Simulation summary

compound, case, theory, remark, result
"InGaZnO4 (amorphous, low density, 5.24 g/cm³)", "Ga atom (bonded to 5 O; 3.09 Å from the defect) at an O vacancy with one H 4.2 Å away (charge -1; as H on metal; the missing O was bonded to 2 In and 1 Zn; the metals nearest to the vacant site are In at 1.6 Å, In at 1.8 Å, Zn at 2.2 Å, Zn at 2.6 Å and In at 3.4 Å)", LAK on r2SCAN geometries, "such values missed their lab check; a learned potential made the glass; metals trap two of the electrons, and in HSE06 such forms are almost never as stable as charge +1", quadrupole coupling C_Q of ⁷¹Ga 12.5 MHz
rutile (TiO2), "molybdenum substitutional on titanium, charge 0, spin 1, about C2h symmetry, nucleus: Ti with 6 O at 1.93 to 2.00 Å, 3.59 Å from the atom with the most spin, mean of 2 alike", HSE06 hybrid DFT, -, net spin on the atom (in its Voronoi cell) 0.017 electrons; net s spin on the atom (in its PAW sphere) 0.001 electrons; net p spin on the atom (in its PAW sphere) 0.001 electrons; net d spin on the atom (in its PAW sphere) 0.017 electrons
clean Ni(111), "ordered monolayer of the thiol C18H38S (R-SH → RS* + ½ H2, R = octadecyl), 4.81 molecules per nm², 1 per cell", BEEF-vdW on rev-vdW-DF2 geometries, not checked against measurements; uncertain by about 0.2 μB, change in the ferromagnetic slab's spin moment on coating -0.4 μB per molecule
gaseous MgCl(OtBu), name: (tert-butoxo)chloromagnesium, binary-encounter-Bethe (BEB) theory on G0W0 levels//ωB97X-D3(BJ), not checked against measurements, total electron-impact ionization cross section at 70 eV 19.6 Å²; total electron-impact ionization cross section at 100 eV 18.9 Å²; total electron-impact ionization cross section at 200 eV 14.8 Å²; total electron-impact ionization cross section at 500 eV 8.61 Å²; total electron-impact ionization cross section at 1000 eV 5.20 Å²
H_i near the interfaces of HfO2 with a SiO2 interlayer on Si(001), "2.8 Å into the amorphous SiO2 from interface 3, the second interface of SiO2 with HfO2, bonded to 1 O at charge +1, bonded to 1 Hf at charge -1", TASK, one site in one model; the same calculation in HSE06 missed its lab check, transition level above valence band of Si (+1/-1) 0.17 eV
Ge(100)-2×1 with the dangling bond of every dimer atom saturated by one F, "etch step (*Ge)GeF3 + F2(g) → *GeF + GeF4(g) (F2 breaking the last Ge-Ge back bond; once the site has reacted with 2 F2), 1.28 nm² cell", r2SCAN+rVV10, "its k-points omit Γ, so the gap may be too wide; may include the relief of strain in an etched pit", "highest occupied level of the slab (after the step, with any gaseous product gone, relative to vacuum) -7.35 eV; lowest unoccupied level of the slab (after the step, with any gaseous product gone, relative to vacuum) -5.92 eV"
exchange reaction TiH3I(g) + SiH4(g) → TiH4(g) + SiH3I(g), -, CCSD(T)//ωB97X-D3(BJ), not checked against measurements, reaction enthalpy at 298 K 134.9 kJ/mol
"β-phase Ga2O3(010) surface after hydroxylation, with areal densities of 5.8 nm⁻² for terminal OH and 5.8 nm⁻² for bridging OH", "reaction O-Sn(iPr)(NMe2)2* + H2O → O-Sn(iPr)(NMe2)(OH)* + HNMe2 (co-reactant's ligand exchange; following O-H* + Sn(iPr)(NMe2)3 → O-Sn(iPr)(NMe2)2* + HNMe2; the grafted Sn is bonded to one O and two OH of the surface), 1.37 nm² cell", ωB97M-V//r2SCAN+rVV10, not checked against measurements; other bonds change too; the reference surface relaxed to a lower form, reaction energy (from the separated reactants to the separated products) 0.41 eV; desorption energy of the gaseous product 0.73 eV